Calculated properties

Q: What does r2SCAN with HSE06 band edges give for CuAl on 3C-SiC (100) (remark: this method failed its lab check)?
A: The Schottky barrier height for electrons is 0.48 eV and the Schottky barrier height for holes is 1.74 eV.